* Ru in place of one Ti atom 4.5 Å below the Si-terminated C49-TiSi2(021) surface, axes a < c < b: rev-vdW-DF2 (remark: this method missed its lab check on pure metals; the real surface would probably be partly covered by its own adatoms) substitution energy E_sub (Ru on the Ti site, elemental solid reference states) 1.79 eV